Calculated properties

| crystal | space group | case | method | remark | result |
|---|---|---|---|---|---|
| Zr2Cu2Si2AsP | P4mm | - | LAK | - | N(E) within ~0.2 eV of EF 0.159 states/eV per atom |
| LiZn2GaAl | I-4m2 | - | AM05 | - | N(E) within ~0.2 eV of EF 0.374 states/eV per atom |
| Cd4SnSe5 | I4/mmm | +1% [110] uniaxial strain | HSE06 | - | N(E) within ~0.2 eV of EF 0.095 states/eV per atom; strain energy per atom 0.667 meV/atom; uniaxial normal stress (compression negative) 0.916 GPa |
| Nb5Cr | Cmmm | at a pressure of 20 GPa | PBEsol | - | N(E) within ~0.2 eV of EF 1.142 states/eV per atom |
| ZrAu | P4/nmm | - | AM05 | - | N(E) within ~0.2 eV of EF 0.540 states/eV per atom; average vF 4.693 10⁵ m/s |
| In3Li | Pm-3m | - | PBEsol | doubtful: the k-mesh, or the interpolation on it, may be too coarse | N(E) within ~0.2 eV of EF 0.451 states/eV per atom; average vF 10.56 10⁵ m/s |
| Ba2N2F | C2/c | -2% biaxial strain in the (001) plane | rev-vdW-DF2 | - | N(E) within ~0.2 eV of EF 0.343 states/eV per atom |
| In4Se2S | R-3m | at a pressure of 1.5 GPa | r2SCAN+D3(BJ) | - | N(E) within ~0.2 eV of EF 0.396 states/eV per atom |
| LaRu2SiAs | I4mm | - | PBEsol | - | N(E) within ~0.2 eV of EF 0.451 states/eV per atom |
| AgB | P-3m1 | - | HSE06 | - | N(E) within ~0.2 eV of EF 0.287 states/eV per atom; average vF 9.815 10⁵ m/s |
| W5GeSi4 | P4/mmm | - | r2SCAN+rVV10+SOC | doubtful | N(E) within ~0.2 eV of EF 0.823 states/eV per atom |
| Ag2Si | R-3m | lattice fixed to that of Li2Si | PBEsol | - | N(E) within ~0.2 eV of EF 0.246 states/eV per atom; Drude ħω_p (rms average over x, y and z) 5.803 eV; ωp (basal plane) 6.306 eV; intraband plasma energy for polarisation parallel to the c axis 4.636 eV; orientationally averaged ρλ figure of merit 14.29 10⁻¹⁶ Ω m²; basal-plane ρλ 12.20 10⁻¹⁶ Ω m² |
| inverse Heusler Fe2CoSi | - | - | HSE06 | - | N(E) within ~0.2 eV of EF 0.604 states/eV per atom; near-EF spin polarization -58.07 %; maximum site-projected spin moment 3.048 Bohr magnetons |
| Ta2W2Cu | I4/mmm | - | PBEsol | - | N(E) within ~0.2 eV of EF 0.619 states/eV per atom; modulus of rigidity (Hill average) 86.65 GPa; VRH Young's modulus 232.6 GPa; stiffness matrix element C11 350.1 GPa; stiffness matrix element C12 218.9 GPa; stiffness matrix element C13 194.6 GPa |
| TiW2C2 | Immm | - | PBEsol | - | N(E) within ~0.2 eV of EF 0.411 states/eV per atom; modulus of rigidity (Hill average) 157.1 GPa; VRH Young's modulus 394.9 GPa; Drude ħω_p (rms average over x, y and z) 4.830 eV; orientationally averaged ρλ figure of merit 11.18 10⁻¹⁶ Ω m²; Poisson's ratio (Voigt–Reuss–Hill average) 0.257 |
| La6InSn3 | Pmm2 | - | HSE06 | doubtful: it relaxed to a cell whose proportions differ from the given one's by over 8% | N(E) within ~0.2 eV of EF 0.754 states/eV per atom |
| Ca2AuIn3 | Cm | - | r2SCAN+SOC | - | N(E) within ~0.2 eV of EF 0.355 states/eV per atom |
| AuAgIn3Sn | Pmm2 | at a pressure of 4.5 GPa | HISS | - | N(E) within ~0.2 eV of EF 0.260 states/eV per atom |
| VIr2Zn | P4/mmm | biaxially strained by +2% in the (001) plane | OFR2 | - | N(E) within ~0.2 eV of EF 0.781 states/eV per atom; average vF 4.531 10⁵ m/s; average in-plane normal stress (+ tensile, − compressive) 5.712 GPa |
| TaRu3RhAl3 | Amm2 | - | rSCAN | - | N(E) within ~0.2 eV of EF 0.292 states/eV per atom |
| V2B3 | Cmcm | biaxially strained by -2% in the (001) plane | r2SCAN+D3(BJ) | - | N(E) within ~0.2 eV of EF 0.354 states/eV per atom; strain energy per atom 15.29 meV/atom; average in-plane normal stress (+ tensile, − compressive) -15.75 GPa |
| Zn2GaAl2 | P-3m1 | - | optB88-vdW | - | N(E) within ~0.2 eV of EF 0.362 states/eV per atom |
| Ti2Cr | Cmcm | biaxially strained by -0.5% in the (001) plane | PBEsol | - | N(E) within ~0.2 eV of EF 1.366 states/eV per atom; strain energy per atom 0.249 meV/atom; average in-plane normal stress (+ tensile, − compressive) -0.944 GPa |
| ZrAs | P6_3/mmc | starting model isostructural with NiAs | r2SCAN | - | N(E) within ~0.2 eV of EF 0.531 states/eV per atom; average vF 4.644 10⁵ m/s; Drude ħω_p (rms average over x, y and z) 3.801 eV; ωp (basal plane) 3.268 eV; intraband plasma energy for polarisation parallel to the c axis 4.689 eV; orientationally averaged ρλ figure of merit 16.56 10⁻¹⁶ Ω m² |
| BaPtInSn2 | Imm2 | - | SG4 | - | N(E) within ~0.2 eV of EF 0.394 states/eV per atom |
| Nb3Cr | P4/mmm | - | WC | - | N(E) within ~0.2 eV of EF 1.110 states/eV per atom; average vF 4.626 10⁵ m/s |
| CaCuAg | Imma | - | r2SCAN | - | N(E) within ~0.2 eV of EF 0.547 states/eV per atom; Drude ħω_p (rms average over x, y and z) 4.925 eV; orientationally averaged ρλ figure of merit 13.12 10⁻¹⁶ Ω m² |
| Y2ZnSi | Amm2 | lattice fixed to that of Y2ZnAl | HSE12 | - | N(E) within ~0.2 eV of EF 0.739 states/eV per atom; average vF 3.307 10⁵ m/s |
| Ba3Si5 | P-62m | lattice fixed to that of Sr3Si5 | HSE06 | - | N(E) within ~0.2 eV of EF 0.287 states/eV per atom |
| GaSi5 | P-6m2 | lattice fixed to that of GaAl5 | PBEsol | - | N(E) within ~0.2 eV of EF 0.458 states/eV per atom; Drude ħω_p (rms average over x, y and z) 12.07 eV; ωp (basal plane) 13.15 eV; intraband plasma energy for polarisation parallel to the c axis 9.561 eV; orientationally averaged ρλ figure of merit 5.115 10⁻¹⁶ Ω m²; basal-plane ρλ 4.441 10⁻¹⁶ Ω m² |
| Ir5Au | P4/mmm | - | LDA | - | N(E) within ~0.2 eV of EF 0.901 states/eV per atom |
| Ti6AuPd | Pm-3 | - | rev-vdW-DF2 | - | N(E) within ~0.2 eV of EF 1.216 states/eV per atom |